First-principles data

## low-cristobalite SiO₂(101) carrying 4.9 single silanol (≡Si–OH) sites per nm², etch step (*O)3Si(SH) + HCl(g) → (*O)3SiCl + H2S(g) (HCl replacing SH), cell area 1.63 nm²
r²SCAN+rVV10 results
remark: the saddle covers only a later part of the step
ZPE correction to Ea (adsorbed state → TS): 0.03 eV
zero-point vibrational energy (ZPVE) contribution to the transition state energy relative to isolated reactants: 0.07 eV

## gas-phase reaction HfBr4 → HfBr3 + Br
ωB97M-V//PBE0-D3(BJ) results
remark: not checked against measurements
bond dissociation enthalpy at 298 K: 422.4 kJ/mol
ΔGr at 298 K and 1 bar: 378 kJ/mol
ΔGr at 500 K and 1 bar: 347 kJ/mol
ΔGr at 700 K and 1 bar: 316 kJ/mol

## decomposition of adsorbed Al(N(CH₃)₂)2Br to adsorbed Al(N(CH₃)₂)2 and adsorbed Br on γ-TiAl(110) with Al termination
optB88-vdW//rev-vdW-DF2 results
remark: the same calculation in rev-vdW-DF2 missed its lab check
activation energy (Ea) relative to the adsorbed reactant state: 0.33 eV
transition-state energy relative to the gas-phase reactant: -2.57 eV

## Ru(0001) (clean surface), reaction Hf(NMe2)4 → C8H23HfN4* + H* (by C-H scission; Hf(NMe2)4 = tetrakis(dimethylamido)hafnium) at a full inhibitor layer of acetic acid (bound by AcOH → C2H3O2* + ½ H2; 7.6 per nm²), supercell area 1.57 nm², p_gas = 10 Pa
transition-state theory on rev-vdW-DF2//r²SCAN+rVV10 results
remark: not checked against measurements; a higher saddle may lie on the way; a product has no bond to the surface, and might desorb; assumes that the H is carried off; the inhibitors move aside, over an unknown barrier; with estimated vibrations
log10 of the net turnover frequency in s⁻¹ at 150 °C, neglecting competing reactions: -35.1
log10 of the net turnover frequency in s⁻¹ at 250 °C, neglecting competing reactions: -29.7
log10 of the net turnover frequency in s⁻¹ at 350 °C, neglecting competing reactions: -26.0

## SiF4 adsorbed on bare monoclinic ZrO2(-111), coverage 0.75 per nm², intact
r²SCAN+rVV10 results
remark: not checked against measurements; at best metastable, as a reacted form is lower in r2SCAN+rVV10
energy of adsorption, negative when adsorption is favorable: -2.00 eV

## amorphous Si₃N₄ with 4.3×10¹⁴ cm⁻² NH₂ and 4.3×10¹⁴ cm⁻² NH, reaction [C6H5S]* + HfCl4 → Cl* + [C6H5S]HfCl3 at a full inhibitor layer of benzenethiol (bound by PhSH + NH2* → C6H5S* + NH3; 3.4 per nm²), less one molecule per cell,, surface cell area 1.16 nm²
rev-vdW-DF2//r²SCAN+rVV10 results
remark: not checked against measurements; an unconfirmed saddle; its edge-sharing tetrahedra may be unusually reactive; one patch of a glass that a learned potential made; the slab has a lower form
TS energy relative to separated reactants: 0.63 eV
activation barrier from the adsorbed state: 1.77 eV

## 3C-SiC in F-43m, #216, substitutional Be impurity at the C site (Be_C)
r²SCAN with HSE06 band edges results
remark: an unsure finite-size correction; a charge may not be stable
charge-state transition level (4+/3+) referenced to the VBM: 0.79 eV
charge-state transition level (4+/3+) under the CBM: 1.44 eV
charge-state transition level (3+/2+) referenced to the VBM: 1.00 eV
charge-state transition level (3+/2+) under the CBM: 1.23 eV

## amorphous multicomponent oxide with In, Ga and Zn cations in a mole ratio of 1:3:6, O atom (bonded to 1 In and 2 Zn; 3.23 Å from the defect) at an O vacancy (charge 0; the missing O was bonded to 2 Ga and 1 Zn; nearest metals Ga at 1.3 Å, Ga at 1.3 Å, Zn at 3.0 Å, Zn at 3.0 Å and Zn at 3.5 Å)
DFT-r2SCAN results
remark: not checked against measurements; a learned potential made the glass; includes a lasting rearrangement of the glass; with the core hole its sign may differ
initial-state O 1s core-level binding energy shift relative to the O average in the defect-free film: -0.67 eV
initial-state ΔBE(O 1s) vs. the same atom without the defect: -0.23 eV

## wurtzite Al₀.₇₅Sc₀.₂₅N with 8.33% Y on the cation sublattice, (0001) film, equibiaxial strain -2%, one SQS realization (Al₃₂Sc₁₂Y₄N₄₈), lowest unconstrained path found for polarization switching in 48 f.u.
DFT-r2SCAN results
remark: not checked against measurements
energy barrier to polarisation reversal, ΔEb: 65.1 meV per formula unit

## low-density amorphous InGaZnO₄ (4.75 g/cm³), O atom (bonded to 2 In and 1 Ga; 3.68 Å from the defect) at an O vacancy (charge +2; the missing O was bonded to 1 In and 2 Ga; nearest metals In at 2.0 Å, Ga at 2.7 Å, Ga at 3.0 Å, Ga at 3.2 Å and Ga at 3.7 Å)
LAK on r²SCAN geometries results
remark: such values missed their lab check; a learned potential made the glass; includes a lasting rearrangement of the glass
¹⁷O C_Q: 3.64 MHz

## tailed-C7 adsorbed on Rh(111), tailed-C7: a ring of six bare carbon atoms with a seventh on it
RPBE//rev-vdW-DF2 results
remark: the same calculation in rev-vdW-DF2 missed its lab check
formation energy ΔEf with respect to gaseous CH₄ and H₂: 15.42 eV

## PtCl(CO)₂(ads) → PtCl(CO)(ads) + CO(ads) on PtSi(011) with Si termination, axes b < a < c
harmonic transition-state theory on rev-vdW-DF2 results
remark: this method missed its lab check on barriers; a bond is so stretched that an adsorbate may be little more than its pieces; the barrier may be too low, as DFT didn't follow the whole path
log₁₀ of the forward rate constant kf (s⁻¹) at 200 °C: 7.8
log₁₀ of the forward rate constant kf (s⁻¹) at 300 °C: 8.8
log₁₀ of the forward rate constant kf (s⁻¹) at 400 °C: 9.5